{"compound": "Rh1 Sn2", "space_group": "Cmce, orthorhombic", "system": "[100] axis strained uniaxially by +1%", "experimental value": "unstrained Rh1 Sn2 (C16, I4/mcm): band gap = 0 eV (a metal, no gap)", "method": "HSE12", "calculated band gap [eV]": 0.00}
{"compound": "Ga2 Ge2 Te7", "space_group": "C2/m, monoclinic", "method": "r²SCAN", "remark": "doubtful: it includes the strain energy of another functional's geometry", "formation energy [eV/atom]": 0.05}
{"compound": "Ag5 Nb1", "space_group": "P4/mmm, tetragonal", "system": "fixed ZrAg5 cell", "method": "PBEsol+DMFT", "largest lasting moment of a d shell in the paramagnet [μB]": 0.259, "largest instantaneous moment of a d shell [μB]": 1.835, "mass enhancement of the quasiparticles": 1.123}
{"compound": "Pt2 Se3 Te3 Ti1", "space_group": "P31m, trigonal", "method": "PBEsol+DMFT", "largest lasting moment of a d shell in the paramagnet [μB]": 0.000, "largest instantaneous moment of a d shell [μB]": 1.497}